Simulation summary

Compound  Case  Functional  Remark  Reactant adsorption energy (negative if bound) [eV]
α-cristobalite SiO2(101) surface with 4.9 single silanols/nm²  etch step (*NH)Si(CH3)3 + HF(g) → *NH2 + SiF(CH3)3(g) (HF breaking the last Si-N back bond), cell area 1.63 nm²  HSE06-D3(BJ)//r²SCAN+rVV10  not checked against measurements; a proton is already shared or passed in the adsorbed state  -0.76